At the DFT (r2SCAN) level, Ag3Fe3Al2O3F12 (R32) shows a gain of the lowest order found, collinear or not, over the try's own of 15.5 meV per magnetic atom, a gain of a non-collinear order with the crystal held of 23.7 meV per magnetic atom, an angle between the nearest spins that lie on no one line of 120 °, a gain of a non-collinear order over the lowest collinear one of 15.5 meV per magnetic atom, a gain of a non-coplanar order over the lowest flat or collinear one of 0.0 meV per magnetic atom and a lead of the lowest order, collinear or not, over parallel spins of 298 meV per magnetic atom.